Simulation summary

lone niobium adatom on suspended monolayer 1H-WSe₂ with one oxygen dopant replacing an Se atom of the upper face, at the transition state for crossing the sheet | r2SCAN+rVV10 (remark: the highest hop lies on one face, not in the crossing) | h above the central plane of the sheet: -2.48 Å | electrons lost by Nb according to Bader charge analysis: 1.00 e | μ_Nb (Hirshfeld): 0.82 Bohr magnetons | total magnetization: 1 Bohr magnetons | nearest-neighbour Nb–Se distance: 2.34 Å | nearest-neighbour Nb–W distance: 2.59 Å
one V atom on free-standing monolayer 1T-SnS2 with one S vacancy in the upper face, at its deepest site | r2SCAN+rVV10 (remark: a lower state that displaces an atom of the sheet isn't counted) | h above the central plane of the sheet: -1.18 Å | μ_V (Hirshfeld): 0.61 Bohr magnetons | total magnetization: 1 Bohr magnetons | nearest-neighbour V–Sn distance: 2.66 Å